Crystal  System  Theory  CQ(⁶⁹Ga) [MHz]  EFG asymmetry (Vxx − Vyy)/Vzz  net spin within the atom's Voronoi cell [electrons]  Site-projected net spin of s character (PAW sphere) [electrons]  PAW-sphere p spin population of the atom [electrons]  d-orbital spin population in the atom's PAW sphere [electrons]
GaN  Al_Ga–N_i complex, charge +1, spin 1, about Cs symmetry, nucleus: Ga with 4 N at 1.90 to 1.96 Å, 1.96 Å from the atom with the most spin, mean of 2 alike  HSE  47.3  0.15  0.030  0.005  0.024  0.013